Calculated properties

Cd4TeSe2S (I-42m), (001) surface | r²SCAN+rVV10 | γ_surf: 0.6 J m-2
MgIn2Ge2 (P-3m1) | r2SCAN | bulk elastic modulus: 52 GPa